Computed values

HSE run on GaSe3V [No. 11] finished: calculated band gap energy E_g of the free-standing monolayer = 1.51 eV